WY on amorphous HfO2 by r2SCAN (remark: a learned potential made the glass; this method failed a lab check: effective work function on HfO₂) => eWF 3.368 eV
WN (0001) [P-6m2]/Si2N2O (010) [Cmc2_1] interface by r2SCAN+rVV10 => shortest interatomic distance across the interface 2.02 Å, interface dipole potential 0.14 eV
film of Mg0.9Nb0.1O1.15 on GaN by dielectric-dependent PBE0 (remark: a learned potential made the glass) => calculated gate dielectric bandgap 5.755 eV
ErAs on AlGaN2(0001) by r2SCAN with HSE06 band edges (remark: this method failed its lab check; 4f levels left out) => electron barrier height 0.56 eV, hole barrier height 3.63 eV